Computed values

r2SCAN + a Boltzmann size-effect model predicts that CaCu5-type LaCu5 [#191] ((10-10) top surface, current in that plane and perpendicular to [0001], single crystal with fully diffuse surfaces) (remark: not checked against measurements; its bulk resistivity comes from a calculation that missed its lab check; the phonons aren't converged) has a square-wire resistivity at 295 K (5 nm wide) of 59.0 μΩ cm, a square-wire resistivity at 295 K (10 nm wide) of 46.2 μΩ cm and a square-wire resistivity at 295 K (20 nm wide) of 39.7 μΩ cm. harmonic transition-state theory on rev-vdW-DF2 predicts that the reaction Al(CH3CH(CH2)CH3)2(CH2CHCH2)* → Al(CH3CH(CH2)CH3)2* + CH2CHCH2* on Al/Co-terminated CoAl(110) (remark: this method missed its lab check on barriers; no saddle, as the path falls straight to the products) has a log10 of the backward rate constant in s⁻¹ (300 °C, per site at unit coverages) of 10.5 and a log10 of the reaction probability per collision from the gas (300 °C) of 0.0.